First-principles data

When La on Ba's site in BaIn2O4 [P21/c] (site 4e at 0.25 0.74 0.31) is calculated with r2SCAN with HSE06 band edges, the ε(1+/0) − E_v is 2.70 eV and the donor ionization energy (1+/0) is 0.01 eV.

We ran r2SCAN with HSE06 band edges on P substituting for N in VCa3N3 [Cmcm, no. 63] (8g site at (0.19, 0.62, 0.25), under growth conditions most favorable to the defect) and found that its formation energy in the +1 charge state with the Fermi level at the valence band maximum is 1.63 eV, its formation energy in the 0 charge state with the Fermi level at the valence band maximum is 1.85 eV, its formation energy in the -1 charge state with the Fermi level at the valence band maximum is 3.56 eV and its formation energy in the -2 charge state with the Fermi level at the valence band maximum is 6.29 eV.

We ran r²SCAN on Ge diffusing interstitially in diamond-cubic C (2+ charge state) and found that its 3D migration barrier is 5.19 eV.

We ran r²SCAN on the (111) BeRh surface [Pm-3m, no. 221] (top layer half a plane of Rh, then Be) and found that its work function Φ is 4.41 eV.

When Li substituting for Cd in brannerite V2CdO6 is calculated with HSE06, the ε(1+/1-) − E_v is 1.04 eV and the E_c − ε(1+/1-) is 2.64 eV.

When a Te-site vacancy in Al2Cu2TeSe3 [C2, no. 5] is calculated with r2SCAN with HSE06 band edges, the ZPL position for hole capture by a center of charge +1 is 1.10 eV, the reorganization energy for hole capture by the q = +1 defect is 0.05 eV, the average phonon energy for hole capture in charge state +1 is 24 meV, the lower limit on the Huang–Rhys factor for hole capture by a center of charge +1 is 2.3, the classical barrier for nonradiative hole capture in charge state +1 is 5.02 eV and the peak photon energy emitted if hole capture by the +1 charge state is radiative is 1.04 eV.

We ran r2SCAN with HSE06 band edges on a F self-interstitial in TaLiF6 [R-3, no. 148] and found that its number of unpaired electrons (q = +1) is 0.00, its number of unpaired electrons (q = 0) is 1 and its number of unpaired electrons (q = -1) is 0.00.

We ran r2SCAN with HSE06 band edges on N substituting for Te in ordered ZnTe0.125Se0.875 [F-43m, no. 216] (growth conditions most conducive to defect formation) and found that its formation energy with the Fermi level at midgap is 1.29 eV.

We ran r2SCAN+rVV10 on GaTeF [Pnnm, no. 58] and found that its formation energy relative to the convex hull is 98 meV atom⁻¹, its cohesive energy E_c is 3.56 eV per atom, its ρ is 5.23 g/cm^3 and its formation enthalpy with spin-orbit coupling is -1.417 eV per atom.

We ran r²SCAN on the (010) Ga2CaS4 surface [Fddd, no. 70] (top layer S, then 2 Ca, from the bulk band edges) and found that its IP is 5.84 eV.

We ran r²SCAN on the (110) surface of rutile ZnF2 [P42/mnm] (ending in F over Zn2F2, from the bulk band edges) and found that its IP is 9.00 eV.

When the (001) Rh4YB4 surface [P42/nmc, no. 137] (top layer half a plane of Y, then Rh2B2) is calculated with r²SCAN, the outward shift δz of outer Y atoms with respect to mid-slab is -0.26 Å.

We ran r2SCAN+rVV10 with HSE06 band edges on F substituting for O in SrSn2Cl6·5H2O [C2/c, no. 15] (reduced coordinates (0, 0.22, 0.25), position 4e) and found that its ε(1+/1-) − E_v is 2.18 eV and its E_c − ε(1+/1-) is 2.65 eV.

When a H interstitial defect in wolframite-type WMgO4 is calculated with r2SCAN with HSE06 band edges (remark: further charges may be stable), the ε(1+/0) − E_v is 3.79 eV and the donor ionization energy (1+/0) is 1.06 eV.

When Ba5In5O12 [P-1] is calculated with r²SCAN, the formation energy from the elements is -2.22 eV per atom.

When the (1-10) surface of SnP2O7 [P-1] (ending in O over O and PO, from the bulk band edges) is calculated with r²SCAN, the CBM depth below vacuum is 4.49 eV.